DFT results

β-trisilicon tetranitride (P6_3/m, #176), Ir interstitial (Ir_{i}), charge +1, spin 1, about S6 symmetry, nucleus: Ir with 6 N at 2.46 Å and 6 Si at 2.81 Å, part of the defect and with the most spin | PBEsol on HSE06 geometries (remark: transition-metal guests' couplings missed their lab check; much of the isotropic part may be the PAW potential's error; the PAW potential made test molecules' isotropic parts too large; the orbital term is left out, and may be large; the isotropic part lacks core polarization) | isotropic ¹⁹³Ir hyperfine coupling a: -95.5 MHz